With TASK, we obtain for an O vacancy with added N near the interface of amorphous HfO2 on monolayer WSe2 (in the amorphous HfO₂, 2.0 Å away from interface 1) (remark: one site in one model; one charge is only metastable; the same calculation in HSE06 missed its lab check) a defect level (0/-1) above the valence band edge of monolayer WSe₂ of -0.47 eV.